Formula, Space group, System, Functional, DOS within ~0.4 eV of EF [states/eV per atom]
Ba₂Pd₆GeAs, R3̄m, "neutral Bᵢ, 30 atoms per supercell", DFT (PBEsol), 0.384
RhCu₂Zn₅, C2/m, "neutral Rh_Zn (next to 4 Rh and 8 Zn), 32 atoms per supercell", hybrid DFT (HSE06), 0.213
Ca₂Pt₄NiGe₃, P4̄m2, "neutral V_Ca, 30 atoms per supercell", DFT (r2SCAN), 0.617
AISe, R3̄m, -, SCAN, 0.298